formula  case  functional  remark  result
polar o-ZrO₂ co-doped with cation-site V (6.25%) and anion-site N (3.12%)  no applied stress, one quasirandom Zr₃₀V₂O₆₂N₂ supercell, single-domain homogeneous reversal, Pbcm-mediated, O crossing from one side of the cation planes to the other  HSE06 on r2SCAN+rVV10 geometries  -  calculated energy band gap (at the transition state) 3.79 eV
tetragonal polymorph of HfO₂ (P42/nmc) with 12.5% of its cation sites taken by La and 6.25% by Mo  stress-free, Hf₂₆La₄Mo₂O₆₄ SQS supercell, one configuration  HSE06  not checked against measurements; the tetragonal cell is distorted, and is tetragonal only on average  calculated energy band gap (counting any defect levels) 3.90 eV